DFT (r2SCAN) gives tetragonal HgCuAgSiTe₄ in I-4 a crystal density of 6.36 g/cm³, a formation energy ΔEcp relative to the most competing phases of -1 meV atom⁻¹ and a cohesive energy per atom of 2.77 eV per atom.

derived from AMSET without the carriers' screening of phonons (r2SCAN's bands fitted to HSE06's, with spin-orbit coupling), and from the phonons' Boltzmann equation (r2SCAN) gives monoclinic Cd₂Si₂BiAs₃ in C2 a zT_max (n-type, 300 K, calculated κ_lat) of 0.0645.

DFT (r2SCAN) gives trigonal Sc₂O₂Se in P-3m1 a bulk modulus K of 137 GPa.

DFT (r2SCAN) gives Nb₂CS MAX phase in P6₃/mmc a spectral width of the hyperbolic region of 0.00 eV, a CIELAB chroma of 22, a lightness in CIE L*a*b* colour space of 82.4, an a* (CIE 1976 L*a*b*) of 1, a CIE b* of 22 and a minimum plasma energy over polarizations of 2.83 eV.

HSE06, on the structure from r2SCAN, of the electrons alone, at long wavelengths predicts that monoclinic Pd₂MnZn₂O₈ in C2/m has a linear birefringence of 0.561 and an index of refraction (n) of 2.516.

r2SCANh predicts that WO3 in P21/c has an enthalpy of formation of -2.27 eV per atom. When WO3 (monoclinic, P21/c) is measured, the formation enthalpy is -842.7 kJ/mol, or -2.184 eV/atom (298 K).

DFT (r2SCAN) gives monoclinic InRh₂As in P2₁/c a phonon contribution to the resistivity at room temperature along the best-conducting axis of 20.18 micro-ohm cm.

DFT (r2SCAN) gives monoclinic SnNiSr in P2₁/c a rigidity modulus of 24 GPa and an E of 63 GPa.

DFT (r2SCAN) predicts that the (110) surface of tetragonal CdTm₂Ge₂ in P4/mbm has a surface energy γ of 1.25 J/m2.

r2SCAN with independent particles and HSE06's gap, at long wavelengths gives orthorhombic ZnCu₂GeSe₂S₂ in Pmn2₁ an independent-particle birefringence Δn in the long-wavelength limit of 0.056 and a static refractive index in the independent-particle approximation of 2.76.

hybrid DFT (HSE06) predicts that Ca3Al2Sn2SiO12 in I41/acd has a net spin moment of 0.00 μB per atom.

DFT (r2SCAN) gives rhombohedral ZnFe₄ in R-3m a crystal density of 7.97 g/cm³, a formation energy ΔEcp relative to the most competing phases of 35 meV atom⁻¹, a cohesive energy per atom of 4.00 eV per atom and a DOS(EF) of 0.49 per eV per atom.

strained cells' stresses (r2SCAN+rVV10) gives In4SnTe7 in Pmn21 an AMSET input longitudinal modulus of 30 GPa.

DFT (r2SCAN) gives Ba4BiSbO in I4mm a r2SCAN electron-phonon coupling constant λ at a doping of 0.1 holes per atom of 0.15, a r2SCAN logarithmically averaged phonon energy ħω_log at a doping of 0.1 holes per atom of 7.1 meV, a Tc (anisotropic, r2SCAN, 0.1 holes/atom) of 0.0 K and a SC transition temperature (r2SCAN, hole-doped, 0.1 h⁺/atom) of 0.0 K.

the Bethe-Salpeter equation for an X-ray absorption spectrum (on r2SCAN's bands) gives monoclinic PbSe₂O₆ in P2₁/c (remark: at one of O's 3 sites) a BSE absorption cross-section at the first O K-edge peak of 1.11 Mb.

hybrid DFT (HSE06) gives AgCdAlTe3 in C222 an atomic volume of 32.2 Å³/atom.

r2SCAN+rVV10 gives tetragonal In₂AgAsTe₂ in I-4m2 a κL along the highest-κ direction at room temperature (r2SCAN, BTE) of 2.30 W/(m·K).

G0W0@r2SCAN gives rhombohedral Au₂Pt₃ in R-3m (start: r²SCAN) a G0W0 electron lifetime at 2 eV of 6.5 fs, a mean free path for inelastic scattering of 2 eV electrons at the G0W0 level of 8.9 nm, a G0W0 hole lifetime at 2 eV of 3.2 fs, a G0W0 hole inelastic mean free path at 2 eV of 1.2 nm and a mean free path for inelastic scattering of 5 eV electrons at the G0W0 level of 2.77 nm.

HSEsol gives tetragonal SnHgRb₂Te₄ in I-42m a static relative permittivity of 10.6.

Boltzmann equation in the hybrid HSE06 predicts that MgB2O4 in Pbcn (temperature: 300) has an average lattice thermal conductivity at room temperature from the Boltzmann transport equation (HSE06) of 6.68 W/(m·K), a κL along the lowest-κL direction (HSE06, 300 K) of 3.70 W/(m·K), a HSE06 anisotropy ratio (max/min) of the lattice thermal conductivity at room temperature of 3.28, a HSE06 average phonon linewidth-to-frequency ratio at room temperature of 2.2 % and an off-diagonal share of the lattice thermal conductivity at room temperature in an HSE06 BTE calculation of 8.92 %.

the bands' velocities (r2SCAN, with PBEsol's spin-orbit correction) gives cubic InAuMg in F-43m a ħω_p (r2SCAN, incl. any SOC correction) of 7.44 eV.

r2SCAN with the coupling to phonons predicts that tetragonal RuCaGe in P4/nmm has a Sommerfeld coefficient γ (r2SCAN, SOC-corrected where applicable) of 2.91 mJ/(mol K²).

hybrid DFT (HSE06) predicts that hexagonal LiPF₆·3H₂O in P6₃mc has a calculated band gap Eg of 7.98 eV.

DFT (r2SCAN) gives triclinic Zr₃Sc₄O₁₂ in P-1 an enthalpy of formation of -3.78 eV per atom.

r2SCAN+rVV10 gives tetragonal Cd₄TeSeS₂ in I-42m a crystal density of 5.33 g/cm³, a formation energy ΔEcp relative to the most competing phases of 24 meV atom⁻¹ and a cohesive energy per atom of 2.76 eV per atom.

DFT (r2SCAN) gives the (0001) surface of GaTa₂C MAX phase a surface energy γ of 2.48 J/m2.

TASK predicts that Mg4CdS5 in I-4m2 has a calculated smallest vertical gap minus fundamental gap at the TASK level of 0.00 eV.

DFT (r2SCAN) gives monoclinic Nb₂Ti₃C₄ in C2/m a ρph(300 K) along the best-conducting direction (r2SCAN, SOC-corrected where applicable) of 23.39 micro-ohm cm.

DFT (r2SCAN) gives tetragonal Nb₂LaLi₂O₇ in I4/mmm a net spin moment of 0.00 μB per atom.

r2SCAN+rVV10 gives TiFeSb in F-43m a maximum magnetic moment on an individual atom of 1.99 Bohr magnetons, a volume magnetization μ0M of 0.22 T and a magnitude of the spin polarisation P at the Fermi energy of 84 %.

DFT (r2SCAN) gives monoclinic MgCa₂Na₄Si₂N₆ in C2/m a bulk modulus K of 93 GPa.

Eliashberg theory (on r2SCAN's linear response, with PBEsol's spin-orbit correction) predicts that tetragonal TaY₄N₅ in I4 has a ξ0 (clean limit, r2SCAN + any SOC correction) of 248 nm, a product λ⟨ω²⟩ of EPC constant and mean square phonon frequency in r2SCAN, with any SOC correction of 828 meV² and an Allen–Dynes logarithmic average frequency of 29.9 meV.